{"formula": "Cu5GeP", "sg": "P4/mmm", "xc": "r2SCAN", "remark": "metallic, and in good metals electrons carry most of the heat", "bulk-to-shear modulus ratio": 2.66, "longitudinal sound velocity [km/s]": 5.14, "transverse speed of sound [km/s]": 2.57, "average sound velocity [km/s]": 2.88, "θD [K]": 366, "minimum lattice thermal conductivity [W/(m·K)]": 1.0}
{"formula": "KGaSe2", "sg": "C2/c", "xc": "r2SCAN+rVV10", "bulk-to-shear modulus ratio": 2.27, "longitudinal sound velocity [km/s]": 3.47, "transverse speed of sound [km/s]": 1.83, "average sound velocity [km/s]": 2.05, "θD [K]": 201, "minimum lattice thermal conductivity [W/(m·K)]": 0.43}
{"formula": "orthorhombic Ta-V-Pt compound Ta2VPt3", "sg": "Pmma, No. 51", "xc": "r2SCAN", "remark": "metallic, and in good metals electrons carry most of the heat", "bulk-to-shear modulus ratio": 2.04, "longitudinal sound velocity [km/s]": 4.80, "transverse speed of sound [km/s]": 2.61, "average sound velocity [km/s]": 2.91, "θD [K]": 347, "minimum lattice thermal conductivity [W/(m·K)]": 0.89}
{"formula": "tetragonal La-Pt-Cu-Ga compound La2PtCu3Ga4", "sg": "P-4m2, No. 115", "xc": "r2SCAN", "remark": "metallic, and in good metals electrons carry most of the heat", "bulk-to-shear modulus ratio": 2.84, "longitudinal sound velocity [km/s]": 4.16, "transverse speed of sound [km/s]": 2.04, "average sound velocity [km/s]": 2.29, "θD [K]": 257, "minimum lattice thermal conductivity [W/(m·K)]": 0.65}
{"formula": "triclinic Co2Mn3Ti(PO4)6", "sg": "P1, No. 1", "xc": "r2SCAN+U", "bulk-to-shear modulus ratio": 2.73, "longitudinal sound velocity [km/s]": 7.70, "transverse speed of sound [km/s]": 3.82, "average sound velocity [km/s]": 4.29, "θD [K]": 559, "minimum lattice thermal conductivity [W/(m·K)]": 1.6}
{"formula": "monoclinic rubidium yttrium neptunium selenide (Rb2Y2NpSe6)", "sg": "C2/m, No. 12", "xc": "r2SCAN+rVV10", "bulk-to-shear modulus ratio": 1.68, "longitudinal sound velocity [km/s]": 3.44, "transverse speed of sound [km/s]": 1.98, "average sound velocity [km/s]": 2.20, "θD [K]": 205, "minimum lattice thermal conductivity [W/(m·K)]": 0.40}
{"formula": "orthorhombic Sr-Pt-Au compound Sr4Pt3Au", "sg": "Pmm2, No. 25", "xc": "r2SCAN", "remark": "metallic, and in good metals electrons carry most of the heat", "bulk-to-shear modulus ratio": 2.17, "longitudinal sound velocity [km/s]": 3.16, "transverse speed of sound [km/s]": 1.69, "average sound velocity [km/s]": 1.88, "θD [K]": 187, "minimum lattice thermal conductivity [W/(m·K)]": 0.40}
{"formula": "CdIn4As4Se", "sg": "R3m", "xc": "r2SCAN+rVV10", "bulk-to-shear modulus ratio": 2.31, "longitudinal sound velocity [km/s]": 4.07, "transverse speed of sound [km/s]": 2.13, "average sound velocity [km/s]": 2.38, "θD [K]": 233, "minimum lattice thermal conductivity [W/(m·K)]": 0.50}
{"formula": "monoclinic Mn-Ag-Au compound Mn2AgAu8", "sg": "C2/m, No. 12", "xc": "r2SCAN", "remark": "metallic, and in good metals electrons carry most of the heat", "bulk-to-shear modulus ratio": 4.55, "longitudinal sound velocity [km/s]": 3.32, "transverse speed of sound [km/s]": 1.37, "average sound velocity [km/s]": 1.55, "θD [K]": 179, "minimum lattice thermal conductivity [W/(m·K)]": 0.51}
{"formula": "tetragonal Y-Ir compound Y5Ir3", "sg": "P4/ncc, No. 130", "xc": "r2SCAN", "remark": "metallic, and in good metals electrons carry most of the heat", "bulk-to-shear modulus ratio": 2.94, "longitudinal sound velocity [km/s]": 3.80, "transverse speed of sound [km/s]": 1.84, "average sound velocity [km/s]": 2.06, "θD [K]": 214, "minimum lattice thermal conductivity [W/(m·K)]": 0.50}
{"formula": "BaSr2PtO6", "sg": "P21/c", "xc": "r2SCAN", "bulk-to-shear modulus ratio": 2.82, "longitudinal sound velocity [km/s]": 4.66, "transverse speed of sound [km/s]": 2.29, "average sound velocity [km/s]": 2.57, "θD [K]": 306, "minimum lattice thermal conductivity [W/(m·K)]": 0.82}
{"formula": "rhombohedral Sc-Ir-Pd-Zn compound Sc4Ir2PdZn", "sg": "R-3m, No. 166", "xc": "r2SCAN", "remark": "metallic, and in good metals electrons carry most of the heat", "bulk-to-shear modulus ratio": 2.79, "longitudinal sound velocity [km/s]": 4.80, "transverse speed of sound [km/s]": 2.36, "average sound velocity [km/s]": 2.65, "θD [K]": 306, "minimum lattice thermal conductivity [W/(m·K)]": 0.79}
{"formula": "monoclinic Ca-Ir-Zn compound Ca2Ir2Zn3", "sg": "C2/m, No. 12", "xc": "r2SCAN", "remark": "metallic, and in good metals electrons carry most of the heat", "bulk-to-shear modulus ratio": 2.36, "longitudinal sound velocity [km/s]": 3.69, "transverse speed of sound [km/s]": 1.92, "average sound velocity [km/s]": 2.15, "θD [K]": 238, "minimum lattice thermal conductivity [W/(m·K)]": 0.58}
{"formula": "Pt3AlSi5", "sg": "C2/c", "xc": "r2SCAN", "remark": "metallic, and in good metals electrons carry most of the heat", "bulk-to-shear modulus ratio": 3.86, "longitudinal sound velocity [km/s]": 5.11, "transverse speed of sound [km/s]": 2.24, "average sound velocity [km/s]": 2.53, "θD [K]": 299, "minimum lattice thermal conductivity [W/(m·K)]": 0.84}
{"formula": "hexagonal Zr-Ag-In compound ZrAgIn", "sg": "P-6m2, No. 187", "xc": "r2SCAN", "remark": "metallic, and in good metals electrons carry most of the heat", "bulk-to-shear modulus ratio": 1.88, "longitudinal sound velocity [km/s]": 4.55, "transverse speed of sound [km/s]": 2.54, "average sound velocity [km/s]": 2.83, "θD [K]": 307, "minimum lattice thermal conductivity [W/(m·K)]": 0.71}
{"formula": "orthorhombic chromium nitride (Cr3N)", "sg": "C222_1, No. 20", "xc": "r2SCAN", "remark": "metallic, and in good metals electrons carry most of the heat", "bulk-to-shear modulus ratio": 1.24, "longitudinal sound velocity [km/s]": 6.48, "transverse speed of sound [km/s]": 4.04, "average sound velocity [km/s]": 4.45, "θD [K]": 587, "minimum lattice thermal conductivity [W/(m·K)]": 1.6}
{"formula": "cubic Hf-Rh-Pd-Al compound HfRhPdAl", "sg": "F-43m, No. 216", "xc": "r2SCAN", "remark": "metallic, and in good metals electrons carry most of the heat", "bulk-to-shear modulus ratio": 4.96, "longitudinal sound velocity [km/s]": 4.66, "transverse speed of sound [km/s]": 1.86, "average sound velocity [km/s]": 2.10, "θD [K]": 249, "minimum lattice thermal conductivity [W/(m·K)]": 0.74}
{"formula": "AgVP2S6", "sg": "P2/c", "xc": "r2SCAN+rVV10", "bulk-to-shear modulus ratio": 2.13, "longitudinal sound velocity [km/s]": 3.91, "transverse speed of sound [km/s]": 2.10, "average sound velocity [km/s]": 2.34, "θD [K]": 255, "minimum lattice thermal conductivity [W/(m·K)]": 0.60}
{"formula": "orthorhombic magnesium indium titanium sulfide (MgInTiS4)", "sg": "Imma, No. 74", "xc": "r2SCAN", "bulk-to-shear modulus ratio": 2.93, "longitudinal sound velocity [km/s]": 5.63, "transverse speed of sound [km/s]": 2.72, "average sound velocity [km/s]": 3.06, "θD [K]": 329, "minimum lattice thermal conductivity [W/(m·K)]": 0.80}
{"formula": "tetragonal Mg-Rh-Zn compound MgRhZn2", "sg": "P4/mmm, No. 123", "xc": "r2SCAN", "remark": "metallic, and in good metals electrons carry most of the heat", "bulk-to-shear modulus ratio": 2.53, "longitudinal sound velocity [km/s]": 4.94, "transverse speed of sound [km/s]": 2.52, "average sound velocity [km/s]": 2.82, "θD [K]": 345, "minimum lattice thermal conductivity [W/(m·K)]": 0.94}
{"formula": "tetragonal BaYCuFeO5", "sg": "P4mm, No. 99", "xc": "r2SCAN+U", "bulk-to-shear modulus ratio": 1.89, "longitudinal sound velocity [km/s]": 5.86, "transverse speed of sound [km/s]": 3.26, "average sound velocity [km/s]": 3.63, "θD [K]": 462, "minimum lattice thermal conductivity [W/(m·K)]": 1.3}
{"formula": "orthorhombic neodymium nickel germanide (NdNiGe2)", "sg": "Cmcm, No. 63", "xc": "r2SCAN", "remark": "metallic, and in good metals electrons carry most of the heat", "bulk-to-shear modulus ratio": 1.95, "longitudinal sound velocity [km/s]": 4.79, "transverse speed of sound [km/s]": 2.64, "average sound velocity [km/s]": 2.94, "θD [K]": 331, "minimum lattice thermal conductivity [W/(m·K)]": 0.80}
{"formula": "tetragonal Ba-Ru-Sn compound BaRu4Sn6", "sg": "I-42m, No. 121", "xc": "r2SCAN", "remark": "metallic, and in good metals electrons carry most of the heat", "bulk-to-shear modulus ratio": 1.90, "longitudinal sound velocity [km/s]": 4.73, "transverse speed of sound [km/s]": 2.63, "average sound velocity [km/s]": 2.93, "θD [K]": 311, "minimum lattice thermal conductivity [W/(m·K)]": 0.71}
{"formula": "orthorhombic manganese phosphide (Mn3P)", "sg": "Cmcm, No. 63", "xc": "r2SCAN", "remark": "metallic, and in good metals electrons carry most of the heat", "bulk-to-shear modulus ratio": 1.17, "longitudinal sound velocity [km/s]": 5.90, "transverse speed of sound [km/s]": 3.73, "average sound velocity [km/s]": 4.11, "θD [K]": 521, "minimum lattice thermal conductivity [W/(m·K)]": 1.4}
{"formula": "tetragonal lanthanum magnesium germanide (La2MgGe2)", "sg": "P4/mbm, No. 127", "xc": "r2SCAN", "remark": "metallic, and in good metals electrons carry most of the heat", "bulk-to-shear modulus ratio": 1.43, "longitudinal sound velocity [km/s]": 4.66, "transverse speed of sound [km/s]": 2.80, "average sound velocity [km/s]": 3.10, "θD [K]": 311, "minimum lattice thermal conductivity [W/(m·K)]": 0.65}
{"formula": "orthorhombic Y-Mg-Al compound Y2MgAl2", "sg": "Cmmm, No. 65", "xc": "r2SCAN", "remark": "metallic, and in good metals electrons carry most of the heat", "bulk-to-shear modulus ratio": 1.36, "longitudinal sound velocity [km/s]": 5.70, "transverse speed of sound [km/s]": 3.47, "average sound velocity [km/s]": 3.83, "θD [K]": 396, "minimum lattice thermal conductivity [W/(m·K)]": 0.84}
{"formula": "triclinic C6H7K2NO9S", "sg": "P-1, No. 2", "xc": "r2SCAN+rVV10", "bulk-to-shear modulus ratio": 2.97, "longitudinal sound velocity [km/s]": 4.12, "transverse speed of sound [km/s]": 1.99, "average sound velocity [km/s]": 2.23, "θD [K]": 295, "minimum lattice thermal conductivity [W/(m·K)]": 0.89}
{"formula": "orthorhombic barium lanthanum gallium oxide (BaLaGa3O7)", "sg": "Cmm2, No. 35", "xc": "r2SCAN", "bulk-to-shear modulus ratio": 2.36, "longitudinal sound velocity [km/s]": 5.48, "transverse speed of sound [km/s]": 2.85, "average sound velocity [km/s]": 3.19, "θD [K]": 384, "minimum lattice thermal conductivity [W/(m·K)]": 1.0}
{"formula": "monoclinic yttrium aluminum germanide (Y3Al2Ge4)", "sg": "C2/m, No. 12", "xc": "r2SCAN", "remark": "metallic, and in good metals electrons carry most of the heat", "bulk-to-shear modulus ratio": 1.56, "longitudinal sound velocity [km/s]": 5.30, "transverse speed of sound [km/s]": 3.12, "average sound velocity [km/s]": 3.45, "θD [K]": 369, "minimum lattice thermal conductivity [W/(m·K)]": 0.83}
{"formula": "orthorhombic CsI2Br", "sg": "Pnma, No. 62", "xc": "r2SCAN+rVV10", "bulk-to-shear modulus ratio": 1.97, "longitudinal sound velocity [km/s]": 2.10, "transverse speed of sound [km/s]": 1.15, "average sound velocity [km/s]": 1.29, "θD [K]": 110, "minimum lattice thermal conductivity [W/(m·K)]": 0.20}
{"formula": "monoclinic Ta-Co-Ir-Sn compound Ta2CoIrSn2", "sg": "Pm, No. 6", "xc": "r2SCAN", "bulk-to-shear modulus ratio": 2.16, "longitudinal sound velocity [km/s]": 4.88, "transverse speed of sound [km/s]": 2.61, "average sound velocity [km/s]": 2.92, "θD [K]": 328, "minimum lattice thermal conductivity [W/(m·K)]": 0.80}
{"formula": "tetragonal Sc-Ta-Pt compound ScTaPt6", "sg": "P4/mmm, No. 123", "xc": "r2SCAN", "remark": "metallic, and in good metals electrons carry most of the heat", "bulk-to-shear modulus ratio": 2.09, "longitudinal sound velocity [km/s]": 4.68, "transverse speed of sound [km/s]": 2.53, "average sound velocity [km/s]": 2.83, "θD [K]": 336, "minimum lattice thermal conductivity [W/(m·K)]": 0.86}